DFT results

Hf₂ZrS₅Se (Cm) | r2SCAN+D3(BJ) | volume 23 Å3/atom
strontium orthosilicate (Sr₂SiO₄) (Fddd) | DD-r2SCANH | calculated min. direct gap 7.805 eV